Computed values

Nb₂CS MAX phase, r2SCAN-relaxed structure by LAK => ballistic conductance per unit area across the (0001) plane 0.324 ×10¹⁵ S/m², ballistic conductance per unit area across the (101̄0) plane 0.734 ×10¹⁵ S/m², ballistic conductance per unit area across the (112̄0) plane 0.725 ×10¹⁵ S/m², ballistic conductance per unit area across the (101̄1) plane 0.721 ×10¹⁵ S/m²